Computed values

| compound | symmetry | method | energy relative to the composition-weighted average of Ba<sub>5</sub>SnS<sub>6</sub> and Sr<sub>5</sub>SnS<sub>6</sub> in their C2/m forms [meV atom⁻¹] |
|---|---|---|---|
| SnSr<sub>3</sub>Ba<sub>2</sub>S<sub>6</sub> | C2 | DFT (PBEsol) | 9.231 |